Calculated properties

We ran PET-OMat-S (machine-learned potential) on Sn4CuPd5 (P4/mmm) and found that its formation energy is -0.34 eV per atom. When Sn3CuNi2 (R-3c) is calculated with rMS-RPBEl (remark: doubtful: it includes the strain energy of another functional's geometry), the formation energy is -0.22 eV per atom. We ran OFR2 on Sb2Se (C2/m) (remark: doubtful: it includes the strain energy of another functional's geometry) and found that its formation energy is 0.00 eV per atom. We ran r2SCAN+D3(BJ) on Ga2InTeSe2 (P3m1) and found that its formation energy is -0.56 eV per atom. We ran LDA on Mo6BaKSe6 (P-6) (remark: doubtful: it includes the strain energy of another functional's geometry) and found that its formation energy is -0.79 eV per atom. We ran SG4 on SnAgAu4 (Cmmm) and found that its formation energy is -0.08 eV per atom. We ran MACE-MPA-0 (machine-learned potential) on CuPt8 (I4/mmm) and found that its formation energy is -0.05 eV per atom. When CuAg2AsSe4 (Aem2) is calculated with PBEsol, the formation energy is -0.01 eV per atom. When CaP2GeO6 (R-3) is calculated with MACE-MPA-0 (machine-learned potential) (remark: doubtful: it relaxed to a cell whose proportions differ from the given one's by over 8%), the formation energy is -2.00 eV per atom. When As2S2Se (R-3m) is calculated with LDA, the formation energy is -0.25 eV per atom. We ran PBEsol on CsLaCdCl6 (P312) and found that its formation energy is -1.91 eV per atom. We ran r2SCAN on Sn3YN4 (P63/mmc) and found that its formation energy is -0.12 eV per atom. When Nb2Hf2C3 (C2/m) is calculated with r2SCAN, the formation energy is -0.93 eV per atom. When InMo3C2 (P63/mmc) is calculated with r2SCAN, the formation energy is -0.01 eV per atom. We ran PET-OMat-S (machine-learned potential) on Cu2FeMnTe4 (P-42m) (remark: doubtful: it relaxed to a cell whose proportions differ from the given one's by over 8%) and found that its formation energy is -0.07 eV per atom. We ran PBEsol on Cu3POSe3 (Cm) and found that its formation energy is -0.34 eV per atom.